Calculated properties

Formula; Method; Remark; Work of separation [J/m²]
ZrNbS4 (2L); r²SCAN+rVV10; this method failed a lab check: work of separation; 0.322